Simulation summary

Q: What does HSE06 on r²SCAN geometries give for an In atom (bonded to 5 O; 4.00 Å from the defect) at interstitial H (charge -1; as a hydroxyl; nearest metals Zn at 2.4 Å, In at 2.6 Å, In at 2.6 Å, In at 2.9 Å and Zn at 3.2 Å) in low-density amorphous InGaZnO4 (4.75 g/cm³) (remark: such values missed their lab check, which had only other elements; a learned potential made the glass; it may ionize in a larger cell; metals trap two of the electrons, and in HSE06 such forms are almost never as stable as charge +1)?
A: The quadrupole coupling C_Q of ¹¹⁵In is 159 MHz.